cubic HfZrSr2O6 (Fm-3m) by GGA-PBEsol → mean electron mass 0.48 m_e
α-Si3N4 (P31c) by r²SCAN → mean electron mass 0.69 m_e; vs lab value: Si3N4 (amorphous): electron mass = 0.5 m_e (film, approximate value)
orthorhombic AsNbO4 (Pna2_1), +1.6% [001] uniaxial strain by GGA-PBE → mean electron mass 2.64 m_e
LaScAl2O6 (R32) by r²SCAN → mean electron mass 2.09 m_e
tetragonal SbFeO3 (P4mm) by r²SCAN → mean electron mass 1.88 m_e
LaYNb2O8 (C2) by WC → mean electron mass 1.23 m_e
trigonal Nb2Ca4O9 (P-3m1) by GGA-PBE → mean electron mass 0.88 m_e
beta-germanium nitride, (0001) biaxial strain, ε∥ = +2%, ε⊥ = 0 by GGA-PBE → mean electron mass 0.20 m_e
orthorhombic Ti3HfO8 (Immm) by GGA-PBE (remark: doubtful) → mean electron mass 1.06 m_e
ScSr2TaO6 (Pmm2) by LAK (remark: doubtful) → mean electron mass 0.60 m_e
forsterite (Mg2SiO4) (Pnma), -4.5% uniaxial strain along [100], other dimensions held by GGA-PBEsol → mean electron mass 0.42 m_e
monoclinic CsO3Cl (P2_1/m) by GGA-PBEsol (remark: doubtful) → mean electron mass 1.92 m_e